(0001)-oriented wurtzite-type AlN between Ru(0001) electrodes at zero bias, 6 cation planes thick, hcp Ru strained to fit the film, abrupt single-domain model by LDA on r²SCAN+rVV10 geometries (remark: the same calculation in HSE06 missed its lab check; the film is so thin that its interfaces distort its middle; sensitive to the k-mesh) → electron barrier (interface that the polarization points away from) 2.64 eV, electron barrier (interface that the polarization points toward) 2.80 eV, hole barrier (interface that the polarization points away from) 1.69 eV, hole barrier (interface that the polarization points toward) 1.52 eV
ferroelectric Pca2_1 Hf0.5Zr0.5O2(001) film sandwiched between Mo(110) electrodes under short-circuit conditions, 8 cation planes thick, ordered alloy, bcc Mo strained to fit the film, abrupt single-domain model, polarization counted from cubic fluorite, with 1/2 O removed and 1/2 N added for each outermost cation at its top interface, polarized toward the top interface by RPBE on r²SCAN+rVV10 geometries (remark: the same calculation in HSE06 missed its lab check) → electron barrier (interface that the polarization points away from) 1.44 eV, electron barrier (interface that the polarization points toward) 1.20 eV, hole barrier (interface that the polarization points away from) 2.73 eV, hole barrier (interface that the polarization points toward) 2.97 eV
shorted ferroelectric capacitor with P4mm PbTiO3(001) meeting the terminal Rh plane of RhAl(001) at both interfaces, 16 cation planes thick, ending in TiO2 below and PbO above, CsCl-type RhAl strained to fit the film, abrupt single-domain model, polarized away from the top interface by LDA on r²SCAN+rVV10 geometries (remark: the same calculation in HSE06 missed its lab check; the electrode is strained by up to 7.8%; carriers spilled into the film in r2SCAN+rVV10, so barriers and fields reflect a pinned band edge, not the interface) → electron barrier (interface that the polarization points away from) 0.66 eV, electron barrier (interface that the polarization points toward) -0.35 eV, hole barrier (interface that the polarization points away from) 0.93 eV, hole barrier (interface that the polarization points toward) 1.94 eV
a shorted capacitor of tetragonal (P4mm) BaTiO3 (001) between Co-ended CoAl(001) electrodes, 16 cation planes thick, ending in TiO2 below and BaO above, CsCl-type CoAl strained to fit the film, abrupt single-domain model, polarized away from the top interface by spin-polarized r²SCAN+rVV10 on geometries relaxed without spin (remark: the same calculation in HSE06 missed its lab check; sensitive to spin; carriers spilled into the film in r2SCAN+rVV10, so barriers and fields reflect a pinned band edge, not the interface) → electron barrier (interface that the polarization points away from) 0.14 eV, electron barrier (interface that the polarization points toward) -0.01 eV, hole barrier (interface that the polarization points away from) 2.07 eV, hole barrier (interface that the polarization points toward) 2.22 eV
wurtzite-type AlN(0001) capacitor with Nb-terminated NbN(111) electrodes at zero bias, 8 cation planes thick, rock-salt NbN strained to fit the film, abrupt single-domain model by PBEsol with a finer k-mesh on r²SCAN+rVV10 geometries (remark: the same calculation in HSE06 missed its lab check; an electrode reconstructed) → electron barrier (interface that the polarization points away from) 2.36 eV, electron barrier (interface that the polarization points toward) 1.87 eV, hole barrier (interface that the polarization points away from) 1.85 eV, hole barrier (interface that the polarization points toward) 2.34 eV
tetragonal (P4mm) BaTiO3(001) sandwiched between RuO2-terminated SrRuO3(001) electrodes under short-circuit conditions, 17 cation planes thick, ending in BaO, at -1% biaxial strain, cubic perovskite SrRuO3 strained to fit the film, abrupt single-domain model by TASK on r²SCAN+rVV10 geometries (remark: the same calculation in HSE06 missed its lab check; sensitive to spin; a band edge is near the Fermi level in r2SCAN+rVV10, so carriers may spill into the film) → electron barrier (interface that the polarization points away from) 1.39 eV, electron barrier (interface that the polarization points toward) 0.30 eV, hole barrier (interface that the polarization points away from) 1.24 eV, hole barrier (interface that the polarization points toward) 2.33 eV
short-circuited Al(111)/wurtzite Al0.67Sc0.33N(0001)/Al(111) capacitor, 8 cation planes thick, ordered alloy with zigzag chains of the rarer cation, fcc Al strained to fit the film, abrupt single-domain model, with 1/3 N added for each outermost cation at its top interface, polarized toward the top interface by TASK on r²SCAN+rVV10 geometries (remark: the same calculation in HSE06 missed its lab check; an electrode reconstructed) → electron barrier (interface that the polarization points away from) 1.14 eV, electron barrier (interface that the polarization points toward) 1.16 eV, hole barrier (interface that the polarization points away from) 2.80 eV, hole barrier (interface that the polarization points toward) 2.79 eV
wurtzite-type Al0.67Sc0.33N(0001) capacitor with Hf-terminated HfN(111) electrodes at zero bias, 8 cation planes thick, ordered alloy with zigzag chains of the rarer cation, rock-salt HfN strained to fit the film, abrupt single-domain model by self-consistent HSE06 on r²SCAN+rVV10 geometries (remark: the same calculation in HSE06 missed its lab check; a band edge is near the Fermi level in r2SCAN+rVV10, so carriers may spill into the film; a hybrid is unreliable in the metal) → electron barrier (interface that the polarization points away from) 1.05 eV, electron barrier (interface that the polarization points toward) 0.44 eV, hole barrier (interface that the polarization points away from) 3.04 eV, hole barrier (interface that the polarization points toward) 3.66 eV
polar tetragonal (P4mm) PbZr0.5Ti0.5O3(001) slab between the (001) faces of two short-circuited copper electrodes, 17 cation planes thick, ending in PbO, ordered alloy, fcc Cu strained to fit the film, single domain by RPBE on r²SCAN+rVV10 geometries (remark: the same calculation in HSE06 missed its lab check; an interface reacted) → electron barrier (interface that the polarization points away from) 0.92 eV, electron barrier (interface that the polarization points toward) 0.79 eV, hole barrier (interface that the polarization points away from) 1.56 eV, hole barrier (interface that the polarization points toward) 1.69 eV
short-circuited TiN(111)/Hf0.5Zr0.5O2(001)/TiN(111) capacitor with a polar Pca2_1 film and Ti-terminated electrodes, 8 cation planes thick, ordered alloy, rock-salt TiN strained to fit the film, abrupt single-domain model, polarization counted from cubic fluorite, with 1 O added for each outermost cation at its top interface, polarized toward the top interface by spin-polarized r²SCAN+rVV10 on geometries relaxed without spin (remark: the same calculation in HSE06 missed its lab check; a band edge is near the Fermi level in r2SCAN+rVV10, so carriers may spill into the film) → electron barrier (interface that the polarization points away from) 0.81 eV, electron barrier (interface that the polarization points toward) 0.28 eV, hole barrier (interface that the polarization points away from) 3.81 eV, hole barrier (interface that the polarization points toward) 4.33 eV
ferroelectric Pca2_1 HfO2(111) film sandwiched between Ru(0001) electrodes under short-circuit conditions, 6 cation planes thick, hcp Ru strained to fit the film, abrupt single-domain model, polarization counted from cubic fluorite by r²SCAN+rVV10 (remark: the same calculation in HSE06 missed its lab check) → electron barrier (interface that the polarization points away from) 2.12 eV, electron barrier (interface that the polarization points toward) 2.32 eV, hole barrier (interface that the polarization points away from) 2.83 eV, hole barrier (interface that the polarization points toward) 2.62 eV
polar orthorhombic Hf0.5Zr0.5O2(001) thin film (space group Pca2_1) with silicon-terminated CoSi2(001) top and bottom electrodes shorted together, 8 cation planes thick, ordered alloy, fluorite-type CoSi2 strained to fit the film, abrupt single-domain model, polarization counted from cubic fluorite, with 1 O removed for each outermost cation at its top interface, polarized away from the top interface by TASK on r²SCAN+rVV10 geometries (remark: the same calculation in HSE06 missed its lab check; the electrode is strained by up to 5.1%) → electron barrier (interface that the polarization points away from) 1.89 eV, electron barrier (interface that the polarization points toward) 1.90 eV, hole barrier (interface that the polarization points away from) 3.45 eV, hole barrier (interface that the polarization points toward) 3.43 eV
a shorted capacitor of polar (Pca21) Hf0.5Zr0.5O2 (001) between NiO2-ended LaNiO3(001) electrodes, 8 cation planes thick, ordered alloy, cubic perovskite LaNiO3 strained to fit the film, abrupt single-domain model, polarization counted from cubic fluorite by r²SCAN+rVV10 (remark: the same calculation in HSE06 missed its lab check; the electrode is strained by up to 6.2%; an electrode reconstructed; a band edge is near the Fermi level in r2SCAN+rVV10, so carriers may spill into the film) → electron barrier (interface that the polarization points away from) 4.60 eV, electron barrier (interface that the polarization points toward) 4.20 eV, hole barrier (interface that the polarization points away from) 0.01 eV, hole barrier (interface that the polarization points toward) 0.40 eV
short-circuited Cr(110)/wurtzite AlN(0001)/Cr(110) capacitor, 8 cation planes thick, bcc Cr strained to fit the film, abrupt single-domain model by PBEsol with a finer k-mesh on r²SCAN+rVV10 geometries (remark: the same calculation in HSE06 missed its lab check) → electron barrier (interface that the polarization points away from) 1.72 eV, electron barrier (interface that the polarization points toward) 2.48 eV, hole barrier (interface that the polarization points away from) 2.52 eV, hole barrier (interface that the polarization points toward) 1.76 eV
ferroelectric Pca2_1 Hf0.5Zr0.5O2(001) film sandwiched between W(110) electrodes under short-circuit conditions, 8 cation planes thick, ordered alloy, bcc W strained to fit the film, abrupt single-domain model, polarization counted from cubic fluorite, with W in place of all the outermost cations and 1 O added for each outermost cation at its top interface, polarized toward the top interface by LDA on r²SCAN+rVV10 geometries (remark: the same calculation in HSE06 missed its lab check) → electron barrier (interface that the polarization points away from) 1.28 eV, electron barrier (interface that the polarization points toward) 1.11 eV, hole barrier (interface that the polarization points away from) 2.72 eV, hole barrier (interface that the polarization points toward) 2.88 eV
short-circuited Pt(111)/wurtzite Al0.67Sc0.33N(0001)/Pt(111) capacitor, 8 cation planes thick, ordered alloy with zigzag chains of the rarer cation, fcc Pt strained to fit the film, abrupt single-domain model, with 2/3 N added for each outermost cation at its top interface, polarized toward the top interface by RPBE on r²SCAN+rVV10 geometries (remark: the same calculation in HSE06 missed its lab check) → electron barrier (interface that the polarization points away from) 1.60 eV, electron barrier (interface that the polarization points toward) 1.97 eV, hole barrier (interface that the polarization points away from) 1.36 eV, hole barrier (interface that the polarization points toward) 0.99 eV
wurtzite-type GaN(0001) capacitor with Ta-terminated TaN(111) electrodes at zero bias, 8 cation planes thick, rock-salt TaN strained to fit the film, single domain by RPBE on r²SCAN+rVV10 geometries (remark: the same calculation in HSE06 missed its lab check; an interface reacted; a band edge is near the Fermi level in r2SCAN+rVV10, so carriers may spill into the film; in GaN, electron barriers came out too high and hole barriers too low) → electron barrier (interface that the polarization points away from) 0.39 eV, electron barrier (interface that the polarization points toward) -0.05 eV, hole barrier (interface that the polarization points away from) 1.65 eV, hole barrier (interface that the polarization points toward) 2.08 eV
polar tetragonal (P4mm) BaTiO3(001) slab between the (001) faces of two short-circuited vanadium electrodes, 16 cation planes thick, ending in TiO2 below and BaO above, bcc V strained to fit the film, abrupt single-domain model, polarized away from the top interface by RPBE on r²SCAN+rVV10 geometries (remark: the same calculation in HSE06 missed its lab check; the electrode is strained by up to 5.9%; carriers spilled into the film in r2SCAN+rVV10, so barriers and fields reflect a pinned band edge, not the interface) → electron barrier (interface that the polarization points away from) -0.39 eV, electron barrier (interface that the polarization points toward) -0.05 eV, hole barrier (interface that the polarization points away from) 2.30 eV, hole barrier (interface that the polarization points toward) 1.96 eV
wurtzite GaN(0001) capacitor with shorted MoSi2(110) electrodes, 8 cation planes thick, tetragonal MoSi2 strained to fit the film, single domain by r²SCAN+rVV10 (remark: the same calculation in HSE06 missed its lab check; the electrode is strained by up to 5.8%; an electrode reconstructed; an interface reacted; in GaN, electron barriers came out too high and hole barriers too low) → electron barrier (interface that the polarization points away from) 0.73 eV, electron barrier (interface that the polarization points toward) 1.38 eV, hole barrier (interface that the polarization points away from) 1.58 eV, hole barrier (interface that the polarization points toward) 0.92 eV
a shorted capacitor of wurtzite Al0.67Sc0.33N (0001) between Mo(110) electrodes, 8 cation planes thick, ordered alloy with zigzag chains of the rarer cation, bcc Mo strained to fit the film, abrupt single-domain model, with 2/3 N added for each outermost cation at its top interface, polarized toward the top interface by r²SCAN+rVV10 (remark: the same calculation in HSE06 missed its lab check) → electron barrier (interface that the polarization points away from) 1.07 eV, electron barrier (interface that the polarization points toward) 1.64 eV, hole barrier (interface that the polarization points away from) 2.29 eV, hole barrier (interface that the polarization points toward) 1.72 eV
tetragonal (P4mm) KNbO3(001) sandwiched between RuO2-terminated SrRuO3(001) electrodes under short-circuit conditions, 17 cation planes thick, ending in KO, cubic perovskite SrRuO3 strained to fit the film, abrupt single-domain model by LDA on r²SCAN+rVV10 geometries (remark: the same calculation in HSE06 missed its lab check; sensitive to spin; a band edge may be pinned at the Fermi level) → electron barrier (interface that the polarization points away from) 0.86 eV, electron barrier (interface that the polarization points toward) 0.05 eV, hole barrier (interface that the polarization points away from) 0.65 eV, hole barrier (interface that the polarization points toward) 1.47 eV
short-circuited Ir(111)/wurtzite GaN(0001)/Ir(111) capacitor, 8 cation planes thick, fcc Ir strained to fit the film, abrupt single-domain model by HSE06 band edges on the r²SCAN+rVV10 line-up (remark: this method missed its lab check; in GaN, electron barriers came out too high and hole barriers too low) → electron barrier (interface that the polarization points away from) 1.46 eV, electron barrier (interface that the polarization points toward) 2.02 eV, hole barrier (interface that the polarization points away from) 1.79 eV, hole barrier (interface that the polarization points toward) 1.23 eV
a shorted capacitor of polar (Pca21) Hf0.5Zr0.5O2 (111) between Ru(0001) electrodes, 6 cation planes thick, ordered alloy, hcp Ru strained to fit the film, abrupt single-domain model, polarization counted from cubic fluorite, with Al in place of all the outermost cations and 1/2 O removed for each outermost cation at its top interface, polarized away from the top interface by PBEsol on r²SCAN+rVV10 geometries (remark: the same calculation in HSE06 missed its lab check) → electron barrier (interface that the polarization points away from) 1.67 eV, electron barrier (interface that the polarization points toward) 1.70 eV, hole barrier (interface that the polarization points away from) 2.32 eV, hole barrier (interface that the polarization points toward) 2.29 eV
tetragonal (P4mm) PbTiO3(001) sandwiched between SrO-terminated SrRuO3(001) electrodes under short-circuit conditions, 13 cation planes thick, ending in TiO2, cubic perovskite SrRuO3 strained to fit the film, abrupt single-domain model, polarity named as it started by spin-polarized r²SCAN+rVV10 on geometries relaxed without spin (remark: the same calculation in HSE06 missed its lab check; the film lost most of its polarization as it relaxed; sensitive to spin) → electron barrier (interface that the polarization points away from) 0.86 eV, electron barrier (interface that the polarization points toward) 0.40 eV, hole barrier (interface that the polarization points away from) 1.00 eV, hole barrier (interface that the polarization points toward) 1.46 eV
wurtzite-type Zn0.67Mg0.33O(0001) capacitor with N-terminated NbN(111) electrodes at zero bias, 8 cation planes thick, ordered alloy with zigzag chains of the rarer cation, rock-salt NbN strained to fit the film, abrupt single-domain model by RPBE on r²SCAN+rVV10 geometries (remark: the same calculation in HSE06 missed its lab check; an electrode reconstructed; a band edge is near the Fermi level in r2SCAN+rVV10, so carriers may spill into the film) → electron barrier (interface that the polarization points away from) -0.01 eV, electron barrier (interface that the polarization points toward) 0.17 eV, hole barrier (interface that the polarization points away from) 1.84 eV, hole barrier (interface that the polarization points toward) 1.67 eV
ferroelectric Pca2_1 ZrO2(001) film sandwiched between V(110) electrodes under short-circuit conditions, 8 cation planes thick, bcc V strained to fit the film, abrupt single-domain model, polarization counted from cubic fluorite by PBEsol on r²SCAN+rVV10 geometries (remark: the same calculation in HSE06 missed its lab check; a band edge is near the Fermi level in r2SCAN+rVV10, so carriers may spill into the film) → electron barrier (interface that the polarization points away from) 0.72 eV, electron barrier (interface that the polarization points toward) 0.23 eV, hole barrier (interface that the polarization points away from) 3.13 eV, hole barrier (interface that the polarization points toward) 3.62 eV
wurtzite-type AlN(0001) capacitor with V-terminated VN(111) electrodes at zero bias, 8 cation planes thick, rock-salt VN strained to fit the film, abrupt single-domain model by r²SCAN+rVV10 (remark: the same calculation in HSE06 missed its lab check; the electrode is strained by up to 5.6%; an electrode reconstructed) → electron barrier (interface that the polarization points away from) 1.62 eV, electron barrier (interface that the polarization points toward) 2.99 eV, hole barrier (interface that the polarization points away from) 3.34 eV, hole barrier (interface that the polarization points toward) 1.98 eV
polar tetragonal (P4mm) PbTiO3(001) slab between the (001) faces of two short-circuited iridium electrodes, 17 cation planes thick, ending in TiO2, fcc Ir strained to fit the film, abrupt single-domain model by r²SCAN+rVV10 (remark: the same calculation in HSE06 missed its lab check; carriers spilled into the film in r2SCAN+rVV10, so barriers and fields reflect a pinned band edge, not the interface) → electron barrier (interface that the polarization points away from) 0.50 eV, electron barrier (interface that the polarization points toward) -0.39 eV, hole barrier (interface that the polarization points away from) 1.50 eV, hole barrier (interface that the polarization points toward) 2.39 eV
short-circuited Au/o-Hf0.5Zr0.5O2/Au heterostructure (polar Pca2_1 phase, all layers (111)-oriented), 6 cation planes thick, ordered alloy, fcc Au strained to fit the film, abrupt single-domain model, polarization counted from cubic fluorite by RPBE on r²SCAN+rVV10 geometries (remark: the same calculation in HSE06 missed its lab check; the electrode is strained by up to 7.2%; an electrode reconstructed) → electron barrier (interface that the polarization points away from) 2.29 eV, electron barrier (interface that the polarization points toward) 1.95 eV, hole barrier (interface that the polarization points away from) 1.86 eV, hole barrier (interface that the polarization points toward) 2.20 eV
tetragonal (P4mm) KNbO3(001) sandwiched between NbO2-terminated SrNbO3(001) electrodes under short-circuit conditions, 17 cation planes thick, ending in KO, cubic perovskite SrNbO3 strained to fit the film, abrupt single-domain model, polarity named as it started by PBEsol with a finer k-mesh on r²SCAN+rVV10 geometries (remark: the same calculation in HSE06 missed its lab check; the film lost most of its polarization as it relaxed; sensitive to the k-mesh; carriers spilled into the film in r2SCAN+rVV10, so barriers and fields reflect a pinned band edge, not the interface; rough, as the potential in the film isn't linear) → electron barrier (interface that the polarization points away from) -0.40 eV, electron barrier (interface that the polarization points toward) -0.44 eV, hole barrier (interface that the polarization points away from) 1.91 eV, hole barrier (interface that the polarization points toward) 1.96 eV
a shorted capacitor of wurtzite ZnO (0001) between Al(111) electrodes, 8 cation planes thick, fcc Al strained to fit the film, single domain by RPBE on r²SCAN+rVV10 geometries (remark: the same calculation in HSE06 missed its lab check; an electrode reconstructed; an interface reacted; sensitive to the k-mesh; carriers spilled into the film in r2SCAN+rVV10, so barriers and fields reflect a pinned band edge, not the interface) → electron barrier (interface that the polarization points away from) -0.66 eV, electron barrier (interface that the polarization points toward) -0.60 eV, hole barrier (interface that the polarization points away from) 1.57 eV, hole barrier (interface that the polarization points toward) 1.51 eV
short-circuited Au(111)/wurtzite Al0.67Sc0.33N(0001)/Au(111) capacitor, 8 cation planes thick, ordered alloy with zigzag chains of the rarer cation, fcc Au strained to fit the film, abrupt single-domain model by self-consistent HSE06 on r²SCAN+rVV10 geometries (remark: the same calculation in HSE06 missed its lab check; an electrode reconstructed; a hybrid is unreliable in the metal) → electron barrier (interface that the polarization points away from) 2.74 eV, electron barrier (interface that the polarization points toward) 1.94 eV, hole barrier (interface that the polarization points away from) 1.24 eV, hole barrier (interface that the polarization points toward) 2.04 eV